First-principles data

the reaction SiClI* → SiCl* + I* on Si-terminated hexagonal MoSi2(10-11)
functional: r2SCAN+rVV10//rev-vdW-DF2
remark: not checked against measurements; the surface itself rearranges
energy of reaction with all species adsorbed separately: -0.67 eV

pristine Ir(111) surface, etch step XeF2(g) → F (on 1 Ir) + XeF (on 1 Ir) (XeF2 breaking its Xe-F bond), 1.02 nm² slab cell
functional: rev-vdW-DF2//r2SCAN+rVV10
remark: not checked against measurements
reaction energy from the separated reactants to the product: -1.56 eV

CH<sub>3</sub>NH* dissociation to CH<sub>3</sub>N* + H* on the CoAl(110) surface exposing both Al and Co
functional: RPBE//rev-vdW-DF2
remark: not checked against measurements
energy of reaction with all species adsorbed separately: -0.67 eV

the reaction Ru(C6H6)(chd)* → Ru(cyclo[CCHCHCHCHCH])(chd)* + H* on Ru(0001) precovered with 2.5 CN per nm², 1.59 nm² cell, chd: 1,3-cyclohexadiene
functional: RPBE//rev-vdW-DF2
remark: this method puts whole depositions too far uphill
energy of reaction with all species adsorbed separately: -1.87 eV

pristine Cu(111), reaction HfCp(NMe2)3 → Hf(C5H5)(NMe2)2* + NMe2* (HfCp(NMe2)3 = (cyclopentadienyl)tris(dimethylamido)hafnium) at a full inhibitor layer of pyrrole (bound by pyrrole → C4H4N* + ½ H2; 4.0 per nm²), in-plane cell area 1.48 nm²
functional: rev-vdW-DF2//r2SCAN+rVV10
remark: not checked against measurements; a product has no bond to the surface, and might desorb; the inhibitors move aside, over an unknown barrier
ΔE<sub>rxn</sub> (separated reactants → adsorbed products): -0.57 eV

elementary step N(CH<sub>3</sub>)<sub>3</sub>* + * → CH<sub>3</sub>N(CH<sub>2</sub>)CH<sub>3</sub>* + H* on Al<sub>3</sub>Ti(110) with Al termination
functional: rev-vdW-DF2
remark: not checked against measurements
energy of reaction with all species adsorbed separately: 0.29 eV

OSiO* → SiO* + O* step on the Ni-terminated δ-Ni<sub>2</sub>Si(100) slab (axes b < a < c)
functional: rev-vdW-DF2
remark: not checked against measurements
energy of reaction with all species adsorbed separately: 0.37 eV

the reaction RhCp(CO)2* → Rh(cyclo[CCHCHCHCH])(CO)2* + H* on Rh(211)
functional: RPBE//rev-vdW-DF2
remark: this method puts whole depositions too far uphill; a bond is so stretched that an adsorbate may be little more than its pieces
energy of reaction with all species adsorbed separately: 0.30 eV

organosilicate glass (SiCOH) with CH3/Si = 1 (Si<sub>22</sub>C<sub>22</sub>O<sub>33</sub>H<sub>66</sub> model), reaction Si-O + H2 → Si-H + H-O of one molecule with one Si-O bond, attack on Si bonded to 3 O and 1 C, cleaving one typical 1.63 Å bond to O that bridges 2 Si at 133°
functional: PBE0-D3(BJ) on r2SCAN+rVV10 geometries
remark: the same calculation in r2SCAN+rVV10 missed its lab check on reaction energies; the glass is a bond-switching model
ΔE<sub>rxn</sub> (vs. free molecule + empty glass, negative = favourable): 1.14 eV

step in which adsorbed CH<sub>2</sub>CCHCCH<sub>2</sub> and adsorbed O react to give adsorbed CH<sub>2</sub>CCHCCH and adsorbed OH on Mo(111)
functional: optB88-vdW//rev-vdW-DF2
remark: not checked against measurements
energy of reaction with all species adsorbed separately: 0.40 eV

SiOCH model surface of methylated a-SiO<sub>2</sub> (2.8 Si-CH<sub>3</sub>/nm², 1.4 OH/nm²), reaction O-[C3H9Si]* + Ru(EtCp)2 → O-Ru(EtCp)* + [C3H9Si]EtCp (Ru(EtCp)2 = bis(ethylcyclopentadienyl)ruthenium) at a full inhibitor layer of (dimethylamino)trimethylsilane (bound by SiMe3(NMe2) + H* → SiC3H9* + C2H7N; 0.7 per nm²), in-plane cell area 1.45 nm²
functional: optB88-vdW//r2SCAN+rVV10
remark: not checked against measurements; one patch of a glass that a learned potential made; the slab may have a lower form
ΔE<sub>rxn</sub> (separated reactants → adsorbed products): 2.01 eV
energy of the separated products relative to the separated reactants: 3.31 eV

Al–Cl scission reaction Al(C5H7O2)Cl<sub>2</sub>* → Al(C5H7O2)Cl* + Cl* (C5H7O2 = acac) on Al/Rh-terminated RhAl(110), acac: acetylacetonate
functional: r2SCAN+rVV10//rev-vdW-DF2
remark: this method puts whole depositions too far uphill
energy of reaction with all species adsorbed separately: -0.25 eV

reaction Sc(Cp)* + H* → Sc* + CpH* on Sc/Si-terminated ScSi(010) (axes c < a < b)
functional: RPBE//rev-vdW-DF2
remark: this method puts whole depositions too far uphill; the program warned about an electronic state
energy of reaction with all species adsorbed separately: 2.03 eV

a-HfO<sub>2</sub> with a surface OH coverage of 6.7 per nm², reaction O-H* + Ru(EtCp)2 → O-Ru(EtCp)* + EtCpH (Ru(EtCp)2 = bis(ethylcyclopentadienyl)ruthenium) at a full inhibitor layer of butanethiol (bound by BuSH + OH* → C4H9S* + H2O; 3.3 per nm²), in-plane cell area 1.19 nm²
functional: optB88-vdW//r2SCAN+rVV10
remark: not checked against measurements; one patch of a glass that a learned potential made; the separated products may be too high
energy of the separated products relative to the separated reactants: 0.85 eV

AlH(CH<sub>3</sub>)<sub>2</sub>F* dissociation to Al(CH<sub>3</sub>)<sub>2</sub>F* + H* on the IrAl(110) surface exposing both Al and Ir
functional: optB88-vdW//rev-vdW-DF2
remark: this method puts whole depositions too far uphill; a bond is so stretched that an adsorbate may be little more than its pieces
energy of reaction with all species adsorbed separately: -0.09 eV

amorphous Si<sub>3</sub>N<sub>4</sub> film surface with NH<sub>2</sub> and NH site densities of 4.3 and 4.3 nm⁻², respectively, reaction N-H* + HfCp2Me2 → N-Hf(C5H5)2Me* + CH4 (HfCp2Me2 = bis(cyclopentadienyl)dimethylhafnium), in-plane cell area 1.16 nm²
functional: optB88-vdW//r2SCAN+rVV10
remark: not checked against measurements; its edge-sharing tetrahedra may be unusually reactive; one patch of a glass that a learned potential made; the slab has a lower form
ΔE<sub>rxn</sub> (separated reactants → adsorbed products): -2.18 eV
energy of the separated products relative to the separated reactants: -1.92 eV
product desorption energy: 0.26 eV